First-principles data

We ran PET-OMAD-S+D3(BJ) (machine-learned potential) on TiO₂ (titanium dioxide) (Fd-3m, no. 227) (-1.5% biaxial strain parallel to (001)) and found that its strain energy is 1.915 meV per atom and its average in-plane stress (tensile positive) is -0.857 GPa. When ordered Al₀.₅Ga₀.₅As (P-4m2, no. 115) (+1.6% biaxial (001) strain at constant perpendicular cell length) is calculated with PET-OMat-S (machine-learned potential), the strain energy is 5.288 meV per atom and the average in-plane stress (tensile positive) is 2.166 GPa. When HfZrTiSiO8 (I-4m2) (+2% biaxial strain in the (110) plane, other dimensions held) is calculated with MACE-MPA-0 (machine-learned potential), the strain energy is 13.53 meV per atom and the average in-plane stress (tensile positive) is 8.768 GPa. We ran SevenNet-0 (machine-learned potential) on ordered In₁.₅Al₀.₅O₃ (R3, no. 146) (+1% biaxial strain parallel to (10-10)) and found that its strain energy is 1.761 meV per atom and its average in-plane stress (tensile positive) is 2.336 GPa. When CaMg2Sb2 (P-3m1) (-1.2% biaxial strain in the (10-10) plane) is calculated with PET-MAD-S 1.6 (machine-learned potential), the strain energy is 2.222 meV per atom and the average in-plane stress (tensile positive) is -1.032 GPa. We ran DFT (r2SCAN) on GeSiN2O (P21) (+1.5% biaxial strain in the (100) plane) and found that its strain energy is 4.328 meV per atom and its average in-plane stress (tensile positive) is 3.627 GPa. We ran PET-OMat-S (machine-learned potential) on MgMn6Ga3As3 (P-6m2) (+0.8% biaxial strain in the (0001) plane) and found that its strain energy is 1.648 meV per atom and its average in-plane stress (tensile positive) is 2.208 GPa. We ran SevenNet-0+D3(BJ) (machine-learned potential) on PbGeO3 (Pm-3m) (-1% uniaxial strain along [001]) and found that its strain energy is 0.602 meV per atom and its axial stress under uniaxial loading (tensile positive) is -1.679 GPa. When zinc-blende GaN (F-43m) (+1.5% uniaxial strain along [111]) is calculated with Tersoff (force field), the strain energy is 2.534 meV per atom and the axial stress under uniaxial loading (tensile positive) is 4.779 GPa. We ran PET-OMAD-S (machine-learned potential) on Ti₄NbN₅ (C2/m, no. 12) (uniaxially strained by +2% along [100]) and found that its strain energy is 3.473 meV per atom and its axial stress under uniaxial loading (tensile positive) is 5.725 GPa. When Ge3Si (R3m) (+1.2% shear strain between [0001] and [11-20]) is calculated with Tersoff (force field), the strain energy is 0.517 meV per atom and the stress in shear is 0.628 GPa. When MgGeN₂ (magnesium germanium nitride) (R3m, no. 160) (+0.75% biaxial strain parallel to (0001)) is calculated with DFT (r2SCAN), the strain energy is 1.271 meV per atom and the average in-plane stress (tensile positive) is 2.524 GPa. When ordered In₀.₅Ga₀.₅Se₀.₅Te₀.₅ (P-6m2, no. 187) (+1% biaxial strain parallel to (0001)) is calculated with PBE+D3(BJ), the strain energy is 1.205 meV per atom and the average in-plane stress (tensile positive) is 0.736 GPa. We ran PET-MAD-S 1.6 (machine-learned potential) on B₅AlN₆ (R3, no. 146) (uniaxially strained by +1% along [0001]) and found that its strain energy is 1.360 meV per atom and its axial stress under uniaxial loading (tensile positive) is 6.600 GPa. We ran DFT-PBEsol on alumotantite (aluminum tantalate) (+1.6% biaxial (010) strain at constant perpendicular cell length) and found that its strain energy is 8.986 meV per atom and its average in-plane stress (tensile positive) is 8.669 GPa. We ran PBEsol+SOC on ordered Ba₀.₅Sr₀.₅TiO₃ (R3m, no. 160) (+2% biaxial (0001) strain at constant perpendicular cell length) and found that its strain energy is 10.54 meV per atom and its average in-plane stress (tensile positive) is 6.525 GPa. We ran DFT-PBE on In₇P₅As₂ (R3m, no. 160) (+1.5% biaxial strain parallel to (0001)) and found that its strain energy is 4.417 meV per atom and its average in-plane stress (tensile positive) is 1.706 GPa. We ran DFT-PBEsol on ordered CsTlBr₁.₅Cl₁.₅ (Fmm2, no. 42) (uniaxially strained by +1.6% along [010]) and found that its strain energy is 0.839 meV per atom and its axial stress under uniaxial loading (tensile positive) is 0.509 GPa. We ran SevenNet-l3i5 (machine-learned potential) on Mg₂AgSn₂ (I4₁/amd, no. 141) (+0.75% biaxial strain parallel to (100)) and found that its strain energy is 0.409 meV per atom and its average in-plane stress (tensile positive) is 0.364 GPa. We ran DFT (LDA) on In₆As₅N (P31m, no. 157) (-1.2% biaxial strain parallel to (0001)) and found that its strain energy is 3.121 meV per atom and its average in-plane stress (tensile positive) is -1.701 GPa. We ran rigid-ion Morse (force field) on ZrSi₃O₈ (P-4m2, no. 115) (+3% biaxial (001) strain at constant perpendicular cell length) and found that its strain energy is 24.50 meV per atom and its average in-plane stress (tensile positive) is 6.044 GPa. When NbWMo2 (Pm) (+2% biaxial strain in the (001) plane, other dimensions held) is calculated with DFT-PBEsol (remark: doubtful), the strain energy is 21.59 meV per atom. We ran WC on tetragonal barium titanate (P4mm, no. 99) (-1% biaxial strain parallel to (100)) and found that its strain energy is 2.247 meV per atom and its average in-plane stress (tensile positive) is -2.827 GPa. When CsCl-type iron monoaluminide (-0.8% biaxial strain parallel to (001)) is calculated with PET-OMat-S (machine-learned potential), the strain energy is 0.821 meV per atom and the average in-plane stress (tensile positive) is -1.416 GPa.